Computed values

| compound | space group | functional | result |
|---|---|---|---|
| gold(I) fluoride (AuF) | Pnma | r2SCAN+rVV10 | phonon band center 204 cm-1; equivalent Debye temperature for the first phonon frequency moment 391 K; widest gap in the phonon density of states 54 cm-1; zero-point energy (ZPE) 37.9 meV/atom; specific heat at constant volume at 298 K 0.209 J g⁻¹ K⁻¹ |
| ZnMgSe2 | R3m | r2SCAN+rVV10 | Mg-projected mean phonon frequency 264 cm-1; Zn-projected mean phonon frequency 139 cm-1; Se-projected mean phonon frequency 148 cm-1 |
| Ba5Se4S | Immm | r2SCAN+rVV10 | Ba-projected mean phonon frequency 87 cm-1; Se-projected mean phonon frequency 111 cm-1; S-projected mean phonon frequency 165 cm-1 |
| SnSc2K2S6 | C2/m | r2SCAN+rVV10 | K-projected mean phonon frequency 121 cm-1; Sc-projected mean phonon frequency 206 cm-1; Sn-projected mean phonon frequency 133 cm-1; S-projected mean phonon frequency 234 cm-1 |
| hafnium tritelluride (HfTe3) | P21/m | r2SCAN+rVV10 | Hf-projected mean phonon frequency 111 cm-1; Te-projected mean phonon frequency 106 cm-1 |
| Ba3BiB3O9 | R-3 | r²SCAN | Ba-projected mean phonon frequency 101 cm-1; Bi-projected mean phonon frequency 100 cm-1; B-projected mean phonon frequency 878 cm-1; O-projected mean phonon frequency 422 cm-1 |
| PdFeO4 | I41md | r2SCAN+U | Fe-projected mean phonon frequency 267 cm-1; Pd-projected mean phonon frequency 254 cm-1; O-projected mean phonon frequency 428 cm-1 |
| Ga3Ni2 | P-3m1 | r²SCAN | Ni-projected mean phonon frequency 193 cm-1; Ga-projected mean phonon frequency 166 cm-1 |
| anti-Ruddlesden-Popper Ca4P2O | - | r²SCAN | Ca-projected mean phonon frequency 181 cm-1; P-projected mean phonon frequency 203 cm-1; O-projected mean phonon frequency 363 cm-1 |
| V2MgO2F6 | P1 | r2SCAN+U | Mg-projected mean phonon frequency 335 cm-1; V-projected mean phonon frequency 354 cm-1; O-projected mean phonon frequency 445 cm-1; F-projected mean phonon frequency 309 cm-1 |
| C6H4CuN5 | P-1 | r2SCAN+rVV10 | Cu-projected mean phonon frequency 140 cm-1; C-projected mean phonon frequency 878 cm-1; N-projected mean phonon frequency 720 cm-1; H-projected mean phonon frequency 1664 cm-1 |
| LiGaRh4O8 | F-43m | r²SCAN | Li-projected mean phonon frequency 378 cm-1; Ga-projected mean phonon frequency 233 cm-1; Rh-projected mean phonon frequency 260 cm-1; O-projected mean phonon frequency 492 cm-1 |
| MnSrSbO6 | P312 | r2SCAN+U | Sr-projected mean phonon frequency 113 cm-1; Mn-projected mean phonon frequency 288 cm-1; Sb-projected mean phonon frequency 186 cm-1; O-projected mean phonon frequency 421 cm-1 |
| NbF5 | Pmc21 | r2SCAN+rVV10 | Nb-projected mean phonon frequency 264 cm-1; F-projected mean phonon frequency 313 cm-1 |
| CdSe | R3m | r2SCAN+rVV10 | Cd-projected mean phonon frequency 99 cm-1; Se-projected mean phonon frequency 148 cm-1 |
| V2SrO5 | Pmmn | r2SCAN+U | Sr-projected mean phonon frequency 141 cm-1; V-projected mean phonon frequency 365 cm-1; O-projected mean phonon frequency 438 cm-1 |